Calculated properties

Sc2Ru3Ga (R-3m) by r2SCAN (remark: metallic, and in good metals electrons carry most of the heat) => B/G 3.14, longitudinal elastic wave velocity (vl) 5.51 km/s, transverse elastic wave velocity vt 2.61 km/s, mean sound speed 2.93 km/s, characteristic Debye temperature Θ 344 K, minimum lattice thermal conductivity κ_min 0.92 W m-1 K-1
PtIn (C2/m) by r2SCAN (remark: metallic, and in good metals electrons carry most of the heat) => B/G 3.02, longitudinal elastic wave velocity (vl) 3.93 km/s, transverse elastic wave velocity vt 1.89 km/s, mean sound speed 2.12 km/s, characteristic Debye temperature Θ 237 K, minimum lattice thermal conductivity κ_min 0.61 W m-1 K-1
C6H4AgNO2 (P2_1/c) by r²SCAN+rVV10 => B/G 2.86, longitudinal elastic wave velocity (vl) 4.00 km/s, transverse elastic wave velocity vt 1.95 km/s, mean sound speed 2.19 km/s, characteristic Debye temperature Θ 303 K, minimum lattice thermal conductivity κ_min 0.95 W m-1 K-1
Sn2As2Te5 (P-3m1) by r²SCAN+rVV10 => B/G 1.48, longitudinal elastic wave velocity (vl) 3.43 km/s, transverse elastic wave velocity vt 2.05 km/s, mean sound speed 2.26 km/s, characteristic Debye temperature Θ 218 K, minimum lattice thermal conductivity κ_min 0.44 W m-1 K-1
ordered Sr2.5Ca2.5Sb3 (Amm2) by r²SCAN+rVV10 => B/G 1.42, longitudinal elastic wave velocity (vl) 4.12 km/s, transverse elastic wave velocity vt 2.48 km/s, mean sound speed 2.74 km/s, characteristic Debye temperature Θ 254 K, minimum lattice thermal conductivity κ_min 0.49 W m-1 K-1
HTeO3 (Pna2_1) by r²SCAN+rVV10 => B/G 1.40, longitudinal elastic wave velocity (vl) 4.33 km/s, transverse elastic wave velocity vt 2.62 km/s, mean sound speed 2.89 km/s, characteristic Debye temperature Θ 383 K, minimum lattice thermal conductivity κ_min 1.1 W m-1 K-1
LaAgAl (Imm2) by r2SCAN (remark: metallic, and in good metals electrons carry most of the heat) => B/G 2.31, longitudinal elastic wave velocity (vl) 3.97 km/s, transverse elastic wave velocity vt 2.08 km/s, mean sound speed 2.33 km/s, characteristic Debye temperature Θ 240 K, minimum lattice thermal conductivity κ_min 0.54 W m-1 K-1
Sc4Co2RhGa (R-3m) by r2SCAN (remark: metallic, and in good metals electrons carry most of the heat) => B/G 1.71, longitudinal elastic wave velocity (vl) 5.68 km/s, transverse elastic wave velocity vt 3.26 km/s, mean sound speed 3.62 km/s, characteristic Debye temperature Θ 420 K, minimum lattice thermal conductivity κ_min 1.0 W m-1 K-1
La5AgS8 (I-4) by r2SCAN => B/G 2.42, longitudinal elastic wave velocity (vl) 4.51 km/s, transverse elastic wave velocity vt 2.33 km/s, mean sound speed 2.61 km/s, characteristic Debye temperature Θ 270 K, minimum lattice thermal conductivity κ_min 0.62 W m-1 K-1
Cu2Cr3NbS8 (P222_1) by r2SCAN (remark: metallic, and in good metals electrons carry most of the heat) => B/G 2.33, longitudinal elastic wave velocity (vl) 5.84 km/s, transverse elastic wave velocity vt 3.05 km/s, mean sound speed 3.42 km/s, characteristic Debye temperature Θ 391 K, minimum lattice thermal conductivity κ_min 0.98 W m-1 K-1
MgPd14In (P4/mmm) by r2SCAN (remark: metallic, and in good metals electrons carry most of the heat) => B/G 3.49, longitudinal elastic wave velocity (vl) 4.59 km/s, transverse elastic wave velocity vt 2.09 km/s, mean sound speed 2.36 km/s, characteristic Debye temperature Θ 283 K, minimum lattice thermal conductivity κ_min 0.79 W m-1 K-1
MgZnIn2F6 (Fm-3m) by r2SCAN => B/G 2.44, longitudinal elastic wave velocity (vl) 4.91 km/s, transverse elastic wave velocity vt 2.53 km/s, mean sound speed 2.83 km/s, characteristic Debye temperature Θ 352 K, minimum lattice thermal conductivity κ_min 0.97 W m-1 K-1
Sc2TiTe4 (C2/m) by r²SCAN+rVV10 => B/G 1.52, longitudinal elastic wave velocity (vl) 4.05 km/s, transverse elastic wave velocity vt 2.40 km/s, mean sound speed 2.66 km/s, characteristic Debye temperature Θ 262 K, minimum lattice thermal conductivity κ_min 0.54 W m-1 K-1
SiH (P-3m1) by r²SCAN+rVV10 => B/G 1.26, longitudinal elastic wave velocity (vl) 5.89 km/s, transverse elastic wave velocity vt 3.66 km/s, mean sound speed 4.03 km/s, characteristic Debye temperature Θ 474 K, minimum lattice thermal conductivity κ_min 1.1 W m-1 K-1
Hf10Si7 (P-31m) by r2SCAN (remark: metallic, and in good metals electrons carry most of the heat) => B/G 1.63, longitudinal elastic wave velocity (vl) 5.00 km/s, transverse elastic wave velocity vt 2.90 km/s, mean sound speed 3.22 km/s, characteristic Debye temperature Θ 366 K, minimum lattice thermal conductivity κ_min 0.87 W m-1 K-1
Zr5AuIn4 (P4/mmm) by r2SCAN (remark: metallic, and in good metals electrons carry most of the heat) => B/G 1.97, longitudinal elastic wave velocity (vl) 4.54 km/s, transverse elastic wave velocity vt 2.50 km/s, mean sound speed 2.78 km/s, characteristic Debye temperature Θ 298 K, minimum lattice thermal conductivity κ_min 0.69 W m-1 K-1